Computed values

r²SCAN gives a neutral Ta vacancy in Hf2Ta2NbC5 (I4/mmm) (50-atom cell) a density of states within about 0.4 eV of the Fermi energy of 0.227 states/eV per atom. HSE06+D3(BJ) gives neutral F in an interstitial position (Fᵢ) in V₂Te₉ (C2/c) (periodic cell with 44 atoms) (remark: doubtful: the cells may be in different spin or electronic states, so their differences needn't come from the stated change) a theoretical max. energy gap near E_F of 0.435 eV, a theoretical highest occupied to lowest unoccupied eigenvalue gap of 0.435 eV, a cell spin magnetic moment of 7 μB and a maximum site-projected spin moment of 1.832 μB. TASK gives a Pt atom occupying an In lattice site (Pt_In) in pyrochlore indium pyrosilicate (substituted fraction x = 1/8) a cell spin magnetic moment of 1 μB and a maximum site-projected spin moment of 0.649 μB. optB86b-vdW gives Sn substituting for W in WAl5 (P6322) (1 in 8) a density of states within about 0.4 eV of the Fermi energy of 0.310 states/eV per atom. rev-vdW-DF2 predicts that CuGaSn3O8 (Cm) has a density of states within about 0.4 eV of the Fermi energy of 0.389 states/eV per atom. r²SCAN predicts that a Cd atom occupying a Mg lattice site (Cd_Mg) (next to 12 Mg) in Mg₃Sc₂Ru (P4/mmm) (substituted fraction x = 1/27) has an a-axis length of 3.245 Å, a unit-cell parameter c of 11.86 Å, an avg. dopant–NN distance (12 neighbors) of 3.121 Å and a volumetric strain based on volume per atom of -0.378 %. PET-OMat-S (machine-learned potential) predicts that YZr₂Zn (P4mm) has a G_Hill of 30.73 GPa, a Hill-averaged Young's modulus of 79.95 GPa, an elastic stiffness coefficient c11 of 99.05 GPa, an elastic stiffness coefficient c12 of 42.73 GPa, an elastic stiffness coefficient c13 of 57.45 GPa and an elastic stiffness coefficient c33 of 88.69 GPa. PBEsol predicts that Ta₆NbN₇ (Amm2) has a density of states within about 0.4 eV of the Fermi energy of 0.075 states/eV per atom. HSE06 gives Fe₆CoPt₂Ni (110) (P4mm) (7.7 Å thick film) a total magnetic moment per atom of 2.23 Bohr magnetons per atom. MACE-MPA-0 (machine-learned potential) gives Fe2Ni3 (C2/m) an average volume per atom of 11.4 Å3/atom. PBEsol+D3 predicts that a neutral vacancy on the Cu sublattice (V_Cu) in KCu₂BiCl₆ (P1̄) (periodic cell with 30 atoms) has a cell spin magnetic moment of 1 μB and a maximum site-projected spin moment of 0.164 μB. r²SCAN+rVV10 gives a sheet of V₃CrSe₈ (R3̄m) (layer count 1) a density of states within about 0.2 eV of the Fermi energy of 0.508 states/eV per atom, a spin polarization near the Fermi level of 81.54 % and a maximum site-projected spin moment of 2.791 μB. r²SCAN+D3(BJ)-ATM gives Rh substituting for Zn in LiNbO3-type ZnTiO3 (R3c) (1 in 8) a cell spin magnetic moment of 1 μB and a maximum site-projected spin moment of 0.500 μB. PBEsol gives a (0001) film of Rh2Pd3 (about 11 Å thick ({111} on the underlying cubic axes)) an a-axis length of 2.716 Å, an average nearest-neighbor distance of 2.683 Å and a vertical distance between the top and bottom atoms of 8.835 Å. WC predicts that a P atom occupying a Se lattice site (P_Se) (next to 4 Hg) in Hg₂ZnSe₃ (P3m1) (substituted fraction x = 1/12) (remark: doubtful: it includes the strain energy of another functional's geometry) has a substitution energy E_sub of 1.07 eV. r²SCAN+D3(BJ) gives a neutral vacancy on the Cu sublattice (V_Cu) in a sheet of CuAlTe₂ (copper aluminium ditelluride) (periodic cell with 36 atoms) (remark: doubtful: the moment doesn't fit the electron count, so bands are partly filled on this k-mesh) a cell spin magnetic moment of 0.597 μB and a maximum site-projected spin moment of 0.052 μB. r²SCAN+SOC gives the (110) surface of NbV5W4 (P4/mmm) (8.6 Å film) a density of states within about 0.2 eV of the Fermi energy of 0.971 states/eV per atom. HSE06 gives Lu substituting for Y in YVO4 (I41/amd) (1 in 6) a substitution energy E_sub of 0.36 eV. PBEsol gives a B atom occupying a P lattice site (B_P) (site 2 of 2) in ordered TaAs₀.₄P₀.₆ (P6̄m2) (substituted fraction x = 1/9) a substitution energy E_sub of 2.54 eV. PBEsol gives a Hg atom occupying a Zn lattice site (Hg_Zn) in Ni₆Zn₂N (P4/mmm) (substituted fraction x = 1/8) a density of states within about 0.4 eV of the Fermi energy of 0.779 states/eV per atom. r²SCAN predicts that Pt₃CuAl₂ (110) (P4/mmm) (8.0 Å thick film) has a specific surface energy of 1.67 J/m^2. r²SCAN+SOC predicts that LaRuIrP₂ (I4̄m2) has a density of states within about 0.4 eV of the Fermi energy of 0.434 states/eV per atom. r²SCAN gives AuGaTe₂ (I4̄2d) an a-axis length of 6.259 Å and a unit-cell parameter c of 12.28 Å. B1WC predicts that Hf₂SnS₅Se (Cm) has a theoretical E_gap of 1.57 eV. r²SCAN predicts that Na2ScCrO4 (P2/m) has an a-axis length of 5.281 Å, a b-axis length of 3.076 Å and a unit-cell parameter c of 5.646 Å. r²SCAN predicts that a Sb atom occupying an As lattice site (Sb_As) in La₂AsSe (Pmmn) (substituted fraction x = 1/8) has a substitution energy E_sub of 0.97 eV. PBEsol predicts that a neutral vacancy on the Ag sublattice (V_Ag) in Sr₂Ag₂ZrS₅ (C2/m) (30-site supercell, all Δμ = 0 relative to the elemental phases) has an E_f of 0.69 eV. PBEsol predicts that In substituting for Ca (site 3 of 3) in breyite (CaSiO3) (P-1) (1 in 6) has a cell spin magnetic moment of 1 μB and a maximum site-projected spin moment of 0.230 μB. PBEsol gives cubic GdNiSb a maximum site-projected spin moment of 6.807 μB. r²SCAN gives ScPdCu3Ni (R3m) an average volume per atom of 13.2 Å3/atom. HSE06 predicts that gamma′-trinickel aluminide (311) (Pm3̄m) (5.3 Å thick film) has a total magnetic moment per atom of 0.43 Bohr magnetons per atom. MACE-MPA-0 (machine-learned potential) gives LaTaN₂O (P2₁/m) a K_0 of 115 GPa.